DFT results

1. amorphous Al2O3 with 7.2 F per nm², Si atom (bonded to 2 H and 2 I) of intact adsorbed SiH2I2, coverage 0.90 per nm²: r²SCAN+rVV10 (remark: one small patch, and a learned potential made the glass; the surface is metastable, as it has a lower form) length of the Si–H bond 1.47 Å, shortest Si–I bond length 2.42 Å, distance from Si to its farthest bonded I neighbor 2.49 Å, vertical distance above the highest heavy atom of the adsorbate-free surface 1.2 Å